Task: estimate the DFT-r2SCAN result for SrAg3Ga2 (space group C2/m).
Answer: shortest distance between two atoms 2.467 Å

Q: What does DFT-r2SCAN give for ordered CdS0.25Se0.75 (space group C2/m)?
A: The shortest distance between two atoms is 2.760 Å.

Q: What does DFT-HSE06 give for Pb4SnSe5 (space group C2/m)?
A: The shortest distance between two atoms is 3.029 Å.

Q: What does DFT-r2SCAN give for Sc2InGa2N5 (space group C2/m)?
A: The shortest distance between two atoms is 2.073 Å.

Q: What does DFT-HSE06 give for AgCuIn2Se2Te2 (space group C2)?
A: The shortest distance between two atoms is 2.487 Å.

Task: estimate the DFT-r2SCAN result for VP4 (space group C2/m).
Answer: shortest distance between two atoms 2.210 Å

Task: estimate the DFT-r2SCAN result for Ni3Bi2Te2 (space group C2/m).
Answer: shortest distance between two atoms 2.557 Å

Task: estimate the DFT-r2SCAN result for Ca5Au2 (space group C2/c).
Answer: shortest distance between two atoms 2.971 Å

Task: estimate the DFT-r2SCAN result for La2ZnSi (space group P21/m).
Answer: shortest distance between two atoms 2.544 Å

Q: What does DFT-PBEsol give for Rb2Si2Se5 (space group C2/c)?
A: The shortest distance between two atoms is 2.183 Å.

Task: estimate the DFT-PBEsol result for Sr2CeIrO6 (space group P21/c).
Answer: shortest distance between two atoms 1.988 Å

Task: estimate the DFT-PBEsol result for BaSi2 (space group C2/m).
Answer: shortest distance between two atoms 2.414 Å

Task: estimate the DFT-r2SCAN result for Pd2Ag5 (space group C2/c).
Answer: shortest distance between two atoms 2.824 Å

Task: estimate the DFT-r2SCAN result for Cs2PaF7 (space group C2/c).
Answer: shortest distance between two atoms 2.164 Å

Q: What does DFT-r2SCAN give for ZrTiSiGe (space group Pm)?
A: The shortest distance between two atoms is 2.469 Å.

Q: What does DFT-r2SCAN give for ordered Zr0.5Ti0.5N (space group C2/m)?
A: The shortest distance between two atoms is 2.128 Å.